Calculations on a parallel bilayer of Bi2Te3 in AbCaB CaBcA stacking (sites lettered from the bottom, anions in capitals) with optB86b-vdW (remark: not checked against measurements) yield an interlayer shear mode of rigid layers of 14.8 cm-1 and an interlayer breathing mode of rigid layers of 18.4 cm-1.